First-principles data

formula & system & method & remark & result \\
\hline
antipolar Pbca phase of Hf$_{0.5}$Zr$_{0.5}$O$_{2}$ with Ga and Ta substituted on 6.25% and 6.25% of the cation sites, respectively & zero pressure, one Hf$_{14}$Zr$_{14}$Ga$_{2}$Ta$_{2}$O$_{64}$ SQS & r2SCAN+rVV10 & - & effective coordination number around Ga 5.9; mean bond length around Ga 2.054 Å; effective coordination number around Hf 6.8; mean bond length around Hf 2.132 Å; effective coordination number around Zr 6.8; mean bond length around Zr 2.144 Å \\
bare NiSi(010), in the setting Pnma, whose b is the shortest axis & surface Ni atom (bonded to 4 Si, and to S of the adsorbate; 0.2 Å above the adsorbate-free surface's top heavy atom) beside intact adsorbed MeSH, coverage 0.89 per nm² & PBEsol ΔSCF on r2SCAN+rVV10 geometries & its lab check passed, but had no case like this; the thin slab distorts; the surface is metastable, as it has a lower form; its calibration, in a metal, may not carry over; at best metastable, as a reacted form is lower & Ni 2p3/2 XPS peak position on a Fermi-referenced binding-energy scale calibrated with one measured line 853.04 eV \\
otherwise H-terminated Si(110) & cell's unreacted Si-H bonds (8, held in place) around the step SiH3* → SiH* + H2(g) (at two bonded surface atoms (Ge-SiH3 and Ge-H)), slab model with a cell area of 1.3 nm² & PBEsol Born charges & not checked against measurements; rough, from few k-points & total IR int. of their str. modes (before step, out-of-plane E-field) 50 km/mol \\
gas-phase dissociation GeH3Ph⁺ → GeH3 + Ph⁺ & - & ωB97M-V//ωB97X-D3(BJ) & not checked against measurements & 0 K dissociation energy 2.89 eV \\